r²SCAN+rVV10 gives the reaction C2H4(g) → C2H4* (addition to dangling bonds; one C atom bonds to each site) at neighbouring atoms of two dimers in one row (bare Ge and bare Ge) on clean Si(001)-2×1 (2.36 nm² cell) (remark: not checked against measurements; a state with two lone dangling bonds may have a lower, spin-polarized form) an energy change on going from the separated reactants to the product of -1.44 eV. DFT-r2SCAN gives an In atom (bonded to 5 O and 1 H; to 5 O without the defect; 2.04 Å from the defect) at interstitial H (charge -1; as H on metal; nearest metals In at 1.9 Å, In at 2.0 Å, Ga at 2.8 Å, Ga at 3.2 Å and In at 3.4 Å) in amorphous indium-gallium oxide (3:1 In:Ga) (remark: not checked against measurements; a learned potential made the glass; usually not the lowest form at this charge; without the cell's charged background, about 0.2 eV higher per unit of positive charge; with the core hole its sign may differ) an initial-state In 1s core-level shift (CLS) from the mean In binding energy in the defect-free film of -0.06 eV and an initial-state ΔBE(In 1s) vs. the same atom without the defect of -0.12 eV. PBEsol ΔSCF on r²SCAN+rVV10 geometries predicts that a C atom (in C2F3O2; bonded to 2 O and C) of reacted CF3COOH (split into C2F3O2 (on Si) and H (on O)) on dried amorphous SiO2, with strained, exposed Si and 1.4 free OH per nm² (coverage 0.69 per nm²) (remark: not checked against measurements; one small patch, and a learned potential made the glass; the surface is metastable, as it has a lower form; other products may be lower; less sure, as electrons probably drifted into a level that the hole pulls down) has a C 1s core-level shift (CLS) from the line of C with bonds to 2 O and to C in gas-phase CF3COOH of -0.73 eV. r²SCAN ΔSCF predicts that zinc incorporated on the silicon sublattice (Zn_Si) in beta-Si3N4 (charge -2, atom: N with 2 Si at 1.65 Å and 1 Zn at 1.93 Å, 1.9 Å from the defect) (remark: such values missed their lab check) has a N 1s core-level shift relative to the same site in the perfect crystal of -2.48 eV, a N 1s BE shift referenced to the mean over N sites in the pristine host of -2.38 eV, an initial-state component of the nitrogen 1s XPS chemical shift, referenced to the same crystallographic site in the defect-free host of -2.37 eV and a core-hole screening component of the nitrogen 1s XPS chemical shift vs. the same crystallographic site in the defect-free crystal of -0.11 eV. DFT-r2SCAN predicts that tin incorporated on the germanium sublattice (Sn_Ge) in rutile GeO2 has a net atomic charge of Sn from Bader analysis, defect charge state 0 of 2.69 e. DFT-PBEsol gives Ni2SnP (space group Pnma) (r2SCAN structure, axes b < c < a) a Fermi velocity averaged over the Fermi surface of 5.99 ×10⁵ m/s. a collision-limit estimate on CCSD(T)//PBE0-D3(BJ) gives the gas-phase reaction [SrBr2]2 → 2 SrBr2 (remark: not checked against measurements) an upper-bound log10 k(p→∞) at 200 °C, with k in s⁻¹ of -7.2, an upper-bound log10 k(p→∞) at 300 °C, with k in s⁻¹ of -2.6 and an upper-bound log10 k(p→∞) at 400 °C, with k in s⁻¹ of 0.7. r²SCAN+rVV10 gives hexafluorobutadiene adsorbed on fluorinated monoclinic HfO2(-111), with 18.3 F per nm² (adsorbed without dissociation, 0.76/nm²) (remark: the surface is metastable, as it has a lower form) an adsorption-induced deformation energy of the surface of 0.10 eV, an adsorbate deformation energy of 0.03 eV, an interaction energy of adsorbate and substrate frozen in their adsorbed geometries of -0.78 eV and an adsorption energy contribution from nonlocal vdW correlation of -0.41 eV. r²SCAN+rVV10 gives Al0.75Sc0.25N in the NaCl (B1) structure with 6.25% germanium on the metal sites and compensating metal vacancies on 2.08% of them (stress-free, Al32Sc12Ge3N48 SQS supercell, one configuration) (remark: the same calculation in HSE06 missed its lab check) a computed bandgap (counting any defect levels) of 2.18 eV. r²SCAN + T-matrix and Boltzmann transport predicts that indium incorporated on the magnesium sublattice (In_Mg) in B1 MgO (+1 charge state, 1 × 10²⁰ defects per cm³, at 300 K within the relaxation time approximation, excluding scattering by free carriers) (remark: this method missed its lab check on dopants that give free carriers; the defect's scattering is probably a little low) has a ν at 50% cumulative κL of 6.8 THz and a MFP at the 50% point of the phonon thermal conductivity accumulation function of 24 nm. DFT-HSE06 predicts that B on Si's site in 4H-SiC (space group P63mc) (4H polytype, charge 0, spin 1/2, on the hexagonal site of Si, about Cs symmetry, nucleus: C with 1 B at 1.65 Å and 3 Si at 1.91 to 1.92 Å, 3.12 Å from the atom with the most spin, mean of 2 alike) has a carbon-13 contact hyperfine coupling of 8.02 MHz, an axial component b of the carbon-13 hyperfine tensor (A∥ = a + 2b) of 4.41 MHz, a site spin magnetisation (Voronoi-cell integration) of 0.038 electrons, a s-orbital spin population in the atom's PAW sphere of 0.002 electrons and a p-projected spin magnetization within the atom's PAW sphere of 0.023 electrons. CCSD(T)//PBE0-D3(BJ) predicts that the gas-phase reaction Zr(iPr)Cl3 → ZrCl3 + iPr (remark: not checked against measurements) has a bond dissociation enthalpy at 298 K of 265.5 kJ mol⁻¹.